Simulation summary

Compound, Space group, System, Method, Remark, Result
MgZn4, "C2/m, #12", "neutral zinc monovacancy, 30-atom cell", r2SCAN, -, D(E) averaged from about 0.4 eV below to about 0.4 eV above E_F 0.305 states/eV per atom
IrPt3, "Pm-3m, #221", -, r2SCAN+rVV10, -, D(E) averaged from about 0.4 eV below to about 0.4 eV above E_F 1.329 states/eV per atom
Ta3MoAsP3, "Amm2, #38", "substitutional vanadium impurity at the molybdenum site, 16.7% V", r2SCAN, -, D(E) averaged from about 0.4 eV below to about 0.4 eV above E_F 0.311 states/eV per atom
Ti4GaSiC2, "P-6m2, #187", -, LDA, -, D(E) averaged from about 0.4 eV below to about 0.4 eV above E_F 0.385 states/eV per atom
AuCu2AlS4, "I-42m, #121", -, HSE06, -, D(E) averaged from about 0.4 eV below to about 0.4 eV above E_F 0.482 states/eV per atom
Ti4VN4, "I4/m, #87", "substitutional niobium impurity at the vanadium site, 1 in 4", PBEsol, -, D(E) averaged from about 0.4 eV below to about 0.4 eV above E_F 0.458 states/eV per atom
Ca2Zn2Bi3, "P-1, #2", "neutral calcium-on-zinc antisite (site 2 of 2), 28-atom cell", r2SCAN, "doubtful: the average over energy may be far from the value at the Fermi level itself, and can even change the other way", D(E) averaged from about 0.4 eV below to about 0.4 eV above E_F 0.088 states/eV per atom
VRh, P4/mmm, "Mn substituting for V, 1 in 16", SOGGA, -, D(E) averaged from about 0.4 eV below to about 0.4 eV above E_F 1.024 states/eV per atom
Pt7PdGe2Si6, Pm, "neutral Pt vacancy (site 4 of 7), 32-atom cell", HSE06, -, D(E) averaged from about 0.4 eV below to about 0.4 eV above E_F 0.211 states/eV per atom
Sr2Pt3NiAl4, "C222, #21", "substitutional hafnium impurity at the strontium site, 1 in 6", BEEF-vdW, -, D(E) averaged from about 0.4 eV below to about 0.4 eV above E_F 0.574 states/eV per atom
FeNiAs, "P-62m, #189", "substitutional platinum impurity at the nickel site, 1 in 9", PBEsol, not the ground state, D(E) averaged from about 0.4 eV below to about 0.4 eV above E_F 0.837 states/eV per atom; spin polarization near E_F -49.33 %; M_tot per cell 12.8 μ_B; maximum site-projected spin moment 1.826 μ_B
Nb6WCN6, "P3m1, #156", "substitutional tantalum impurity at the niobium site (site 2 of 6), 5.56% Ta", r2SCAN, -, D(E) averaged from about 0.4 eV below to about 0.4 eV above E_F 0.135 states/eV per atom